Task: estimate the ωB97X-D3(BJ) result for gaseous YH(tBu)2⁺ (doublet, rearranged, cation of: bis(tert-butyl)hydridoyttrium).
Answer: stockholder (Hirshfeld) charge on Y 0.72 e and Hirshfeld atomic spin population of yttrium 0.12